Computed values

ordered W0.75Mo0.25Se2 (#44), (001)-plane biaxial strain: -0.5%; PBE+D3(BJ); maximum distance from Se to its first-shell neighbors: 2.537 Å; out-of-plane strain normal to (001): 0.131 %
BiSbSeTe2 (#8), uniaxially strained by -0.8% along [100]; r2SCAN+D3(BJ); maximum distance from Se to its first-shell neighbors: 3.276 Å; average transverse strain: 0.161 %
GeSb2Se2Te2 (#44), pressure: 2 GPa; DFT-r2SCAN; maximum distance from Se to its first-shell neighbors: 3.013 Å; (V − V_0)/V_0: -5.016 %
ordered SnS0.5Se1.5 (#12), (100)-plane biaxial strain: -1%; PBE+D3(BJ); maximum distance from Se to its first-shell neighbors: 2.719 Å; out-of-plane strain normal to (100): 1.032 %
HfTaSe4 (P2/m), -2.4% biaxial strain in the (100) plane; PBE+D3(BJ); maximum distance from Se to its first-shell neighbors: 2.635 Å; out-of-plane strain normal to (100): 0.980 %
PbZn3Se2Te2 (Cm), +2.4% biaxial strain in the (010) plane; DFT-PBEsol; maximum distance from Se to its first-shell neighbors: 2.483 Å; out-of-plane strain normal to (010): -1.725 %
Cd2MgZnS2Se2 (Fmm2), -2.4% uniaxial strain along [010]; DFT-PBE; maximum distance from Se to its first-shell neighbors: 2.653 Å; average transverse strain: 0.801 %
GeSb2SeTe3 (#44), pressure: 3 GPa; DFT-r2SCAN; maximum distance from Se to its first-shell neighbors: 2.437 Å; (V − V_0)/V_0: -8.043 %
ordered Sn0.5Ge0.5Se0.25Te0.75 (#6), uniaxially strained by -2.25% along [100]; rev-vdW-DF2; maximum distance from Se to its first-shell neighbors: 2.846 Å; average transverse strain: 0.746 %
Pb2SiSe4 (#14), (001)-plane biaxial strain: +0.75%; DFT-PBEsol; maximum distance from Se to its first-shell neighbors: 2.293 Å; out-of-plane strain normal to (001): -0.699 %
ordered Mo0.75W0.25Se2 (#25), (010)-plane biaxial strain: +1.5%; PBE+D3(BJ); maximum distance from Se to its first-shell neighbors: 2.542 Å; out-of-plane strain normal to (010): -0.586 %
Ge7Se6Te (#12); DFT-r2SCAN (remark: doubtful); maximum distance from Se to its first-shell neighbors: 2.950 Å